r²SCAN run on Rh3Cr (Pm-3m), (311) surface, t_film = 4.5 Å (remark: doubtful: it includes the strain energy of another functional's geometry) finished: surface energy σ = 2.70 J m-2
r2SCAN+D3(BJ) run on HfTeSe4 (C2/m) finished: lattice constant a = 13.99 Å, lattice constant b = 3.835 Å, lattice parameter c = 6.790 Å
SCAN+rVV10 run on Ta2As3P (C2/m), Pb-for-As substitution (Pb(As)) (8-fold site), on 1 of 18 sublattice sites finished: mean density of states in a window of roughly ±0.4 eV centred on EF = 0.204 states/eV per atom
HISS run on Ga3In2As2Sb3 (Imm2), (100) surface, t_film = 8.6 Å finished: EA = 3.93 eV
r2SCAN-L run on W5V5Ti2 (P3m1), neutral missing Ti atom (Va(Ti)) (14-fold site), 36 atoms per supercell finished: mean density of states in a window of roughly ±0.4 eV centred on EF = 1.202 states/eV per atom
B3PW91 run on In2GaAlN4 (P-42m), neutral Al-on-In antisite, 32-atom cell finished: computed largest gap near EF = 2.337 eV, computed energy separation between the highest filled and lowest empty states = 2.337 eV
r²SCAN run on LaCN2F (Cmcm) finished: lattice constant a = 3.876 Å, lattice constant b = 8.736 Å, lattice parameter c = 7.840 Å, ρ = 4.952 g/cm3, average nearest-neighbor distance = 1.765 Å, smallest interatomic separation = 1.221 Å
r²SCAN run on LiNaH2Se2 (Pnn2) finished: formation energy = -0.69 eV atom⁻¹
N12 run on Cu2Li14O9 (P-3) (remark: doubtful: it includes the strain energy of another functional's geometry) finished: formation energy = -1.49 eV atom⁻¹
HSE run on Sc8P3S4O (R-3m), Se-for-P substitution (Se(P)), on 1 of 6 sublattice sites finished: substitution energy = 0.29 eV
HSEsol run on 4Hb-TaS2 (P63/mmc), Gd substituting for Ta (site 2 of 2), 6.25% Gd (remark: doubtful: the cells may be in different spin or electronic states, so their differences needn't come from the stated change) finished: total spin magnetic moment of the cell = 8.76 μB
HSEsol+SOC run on CrMoW (P3m1), (11-20) surface, t_film = 6.5 Å finished: computed band-gap energy = 0.00 eV
EAM (force field) run on Co3Mo (Pmmn), (001) surface, t_film = 8.8 Å finished: surface energy σ = 2.31 J m-2
r²SCAN run on NbS (P-3m1), Bi substituting for Nb, 1 in 18 finished: substitution energy = 4.25 eV
HSE run on CrAgSrTe3 (P21/m), (001) surface, t_film = 9.4 Å (remark: doubtful) finished: vacuum work function = 5.40 eV
GGA-PBEsol run on Co2LaSiP (I4mm), neutral missing P atom (V(P)), 25 atoms per supercell finished: mean density of states in a window of roughly ±0.4 eV centred on EF = 0.819 states/eV per atom, total spin magnetic moment of the cell = 0.000 μB, maximum local spin moment = 0.000 μB
HSE run on Pt5Ni4Cu (P4/mmm) finished: net spin moment = 0.60 μB per atom
r²SCAN run on Ca3CuN2O (P4/mmm) finished: mean density of states in a window of roughly ±0.2 eV centred on EF = 0.541 states/eV per atom
SG4 run on Sc4P2SeS (C2/c) (remark: doubtful: it includes the strain energy of another functional's geometry) finished: mixing energy relative to Sc2PSe and Sc2PS in the Pmmn structure = 2.871 meV/atom
DFT-LDA run on Zr6In2N (Fm-3m), (111) surface, 20.6 Å film finished: vacuum work function = 4.41 eV
GGA-PBEsol run on Cu2MgSiS4 (I-42m), (100) surface, t_film = 5.4 Å finished: surface energy σ = 0.97 J m-2
N12-SX run on WYB4 (Pbam) (remark: doubtful: the k-points may have missed a band edge, or a crossing of bands) finished: computed band-gap energy = 0.52 eV
HSE run on SnZn5Sc6 (Cmmm), (010) surface, t_film = 7.1 Å finished: vacuum work function = 3.91 eV
rVV10 run on Sn2MoHfSe8 (C2/m) (remark: not the ground state; without LO-TO splitting) finished: highest Γ-point phonon frequency = 209 cm^-1
MS-B86bl run on AgNaRaSiS4 (C2) finished: strong-absorption edge at α = 10 × 10⁴ cm⁻¹ = 3.573 eV, optical reflectivity at a wavelength of 589 nm = 16.01 %, real part of the complex refractive index at 589 nm = 2.334, absorption index k at 589 nm = 0.000, real part of the complex refractive index at 193 nm = 2.383, absorption index k at 193 nm = 1.453
MACE-MPA-0 (machine-learned potential) run on Cd2OS (P3m1), neutral missing Cd atom (V(Cd)) (next to 1 O), relative to the pure elements, supercell of 36 atoms finished: E_form = 2.80 eV
r²SCAN run on Al4Co2Sc3 (P-6) finished: mean density of states in a window of roughly ±0.4 eV centred on EF = 0.462 states/eV per atom, spin polarization near the Fermi level = -5.22 %, maximum local spin moment = 0.749 μB
r2SCAN+SOC run on PtY2Si3 (Fmmm), neutral missing Y atom (V(Y)) (next to 4 Pt and 8 Si), relative to the pure elements, supercell of 24 atoms (remark: doubtful: it includes the strain energy of another functional's geometry) finished: E_form = 4.41 eV
r²SCAN run on Pb3S2Se (P21/m) finished: atomic volume = 27.7 Å³ per atom
PBEsol+D3 run on Cd2Zn2Ca4AsP3 (Pm) (remark: doubtful: it includes the strain energy of another functional's geometry) finished: formation energy = -0.74 eV atom⁻¹
rev-vdW-DF2 run on TaNi2S3 (P21/m), sheet, 1 layer finished: mean density of states in a window of roughly ±0.2 eV centred on EF = 0.793 states/eV per atom
r²SCAN run on NbTiCN (C2/m), Mn-for-Ti substitution (Mn(Ti)) (next to 5 C and 1 N), on 1 of 12 sublattice sites finished: substitution energy = 3.01 eV